Simulation summary

Crystal	System	Method	Remark	Core-level Hf 4f7/2 binding energy (from the vacuum level of the adsorbate-free surface, calibrated to one measured line) [eV]
hydroxylated (001) face of monoclinic-phase HfO$_{2}$ bearing 7.6 bridging OH groups per square nanometer	surface Hf atom (bonded to 6 O, and to Cl of the adsorbate; 1.1 Å below the adsorbate-free surface's top heavy atom) beside the adsorbed product of the step O-H* + AlCl3 → O-AlCl2* + HCl, surface coverage 0.95 nm⁻²	r²SCAN ΔSCF on r²SCAN+rVV10 geometries	its lab check passed, but had no case like this; its calibration, in a metal, may not carry over; the product may have lower forms; less sure for a transition metal in a compound	21.41